Calculated properties

* the reaction ZnCl2* → ZnCl* + Cl* on Co(0001): harmonic transition-state theory on optB88-vdW//rev-vdW-DF2 (remark: the same calculation in rev-vdW-DF2 missed its lab check on barriers; the saddle is mainly another motion than the bond's breaking; further bonds break past the saddle) log10 of the forward rate constant in s⁻¹ (200 °C) 12.1, log10 of the forward rate constant in s⁻¹ (300 °C) 12.1, log10 of the forward rate constant in s⁻¹ (400 °C) 12.1, log10 of the backward rate constant in s⁻¹ (300 °C, per site at unit coverages) 7.0, log10 of the reaction probability per collision from the gas (300 °C) 0.0